Calculated properties

compound, symmetry, system, functional, remark, result
tetragonal AuIn3P2Te2, "P-4m2, no. 115", -, N12, -, E_form -0.15 eV atom⁻¹
tetragonal Fr2NiH4, "I4/mmm, no. 139", at 3 GPa, r2SCAN, -, theoretical minimum direct band gap 1.530 eV
tetragonal In3Sb2As, "I4/mmm, no. 139", -0.8% uniaxial strain along [110], AM05, -, average DOS within approximately ±0.2 eV of the Fermi level 0.572 states/eV per atom
monoclinic Ba6Se4S, "C2/m, no. 12", -1% biaxial strain in the (100) plane, r2SCAN, -, total energy per atom referenced to zero strain 1.569 meV per atom; mean biaxial stress (tension positive) -0.581 GPa
Ba2ZnSeO6, Fm-3m, -, HSEsol, -, theoretical minimum direct band gap 1.577 eV
trigonal ordered AlSe0.75S0.25, "P3m1, no. 156", -, r2SCAN+D3(BJ), doubtful, lattice constant c 16.26 Å
rhombohedral Pb2Y2ZnW2O12, "R-3, no. 148", -0.5% biaxial strain in the (0001) plane, r2SCAN, -, a 5.571 Å; lattice constant c 26.69 Å; volumetric mass density 8.454 g/cm³; mean nearest-neighbour distance 2.029 Å; shortest Pb–X distance (X in the first shell) 2.515 Å; longest Pb–neighbour distance in the first coordination sphere 2.552 Å
cubic ScNiLiAl, "F-43m, no. 216", -, MACE-MPA-0 (machine-learned potential), without LO-TO splitting, top zone-centre optical mode 408 cm-1